Simulation summary

At the DFT (PBEsol) level, wurtzite AlN with Mg on 4.17% of the cation sites and Sn on 4.17% of the cation sites (stress-free, one quasi-random Al44Mg2Sn2N48 cell) shows a vL along c at constant D of 10.26 km/s.
According to DFT (PBEsol), w-GaN:Sc with Sc at 16.7% of cation sites ((0001) film, biaxial strain ε = +1%, one quasi-random cation arrangement in a Ga40Sc8N48 cell) (remark: not checked against measurements) has a vL along c at constant D of 7.25 km/s.
At the r2SCAN meta-GGA level, AlN in the wurtzite structure ((0001)-oriented film, -2% biaxial strain) (remark: not checked against measurements) shows a vL along c at constant D of 11.67 km/s.
According to r2SCAN meta-GGA, wurtzite AlN co-doped with Mg (16.7% of cation sites) and Ti (16.7% of cation sites) ((0001) film, biaxial strain ε = +3%, one quasi-random cation arrangement in an Al32Mg8Ti8N48 cell) (remark: not checked against measurements) has a vL along c at constant D of 8.52 km/s.
According to r2SCAN meta-GGA, wurtzite AlN co-doped with Mg (8.33% of cation sites) and Hf (8.33% of cation sites) ((0001) film, biaxial strain ε = -3%, one quasi-random cation arrangement in an Al40Mg4Hf4N48 cell) (remark: not checked against measurements) has a vL along c at constant D of 9.77 km/s.
At the DFT (PBEsol) level, wurtzite AlN co-doped with Be (4.17% of cation sites) and Sn (4.17% of cation sites) (zero stress, one Al44Be2Sn2N48 special quasirandom structure (SQS)) shows a vL along c at constant D of 10.37 km/s.
At the DFT (PBEsol) level, wurtzite AlN co-doped with Ca (16.7% of cation sites) and Hf (16.7% of cation sites) ((0001) film, biaxial strain ε = +1%, one quasi-random cation arrangement in an Al32Ca8Hf8N48 cell) (remark: not checked against measurements) shows a vL along c at constant D of 6.93 km/s.
According to DFT-LDA, wurtzite AlN co-doped with Zn (25% of cation sites) and Ta (12.5% of cation sites) (zero stress, one Al30Zn12Ta6N48 special quasirandom structure (SQS)) has a vL along c at constant D of 7.61 km/s.
At the r2SCAN+rVV10 level, w-Al0.83Sc0.17N:Ga with Ga at 50% of cation sites (zero stress, one Ga24Al16Sc8N48 special quasirandom structure (SQS)) shows a vL along c at constant D of 8.34 km/s.
According to DFT (PBEsol), wurtzite AlN co-doped with Ca (4.17% of cation sites) and Si (4.17% of cation sites) (zero stress, one Al44Ca2Si2N48 special quasirandom structure (SQS)) has a vL along c at constant D of 10.55 km/s.
According to HSE06 hybrid DFT, wurtzite GaN co-doped with Ca (8.33% of cation sites) and Ta (4.17% of cation sites) (zero stress, one Ga42Ca4Ta2N48 special quasirandom structure (SQS)) (remark: not checked against measurements) has a vL along c at constant D of 7.35 km/s.
According to DFT-LDA, wurtzite AlN co-doped with Mg (8.33% of cation sites) and Zr (8.33% of cation sites) ((0001) film, biaxial strain ε = -3%, one quasi-random cation arrangement in an Al40Mg4Zr4N48 cell) (remark: not checked against measurements) has a vL along c at constant D of 10.32 km/s.